DFT (r2SCAN) run on TiGe3N5 (R-3m) finished: energy relative to competing phases = 98 meV atom⁻¹, cohesive energy of the solid = 4.94 eV/atom
r2SCAN+U+rVV10 run on Cu₃Cr₂F₁₇ (No. 12) finished: energy relative to competing phases = 33 meV atom⁻¹
DFT (r2SCAN) run on Ag2TaSbO6 (Imm2) finished: energy relative to competing phases = 20 meV atom⁻¹
DFT (r2SCAN) run on NiSi₉ (No. 166) finished: energy relative to competing phases = 22 meV atom⁻¹, N(E_F) = 0.08 per eV per atom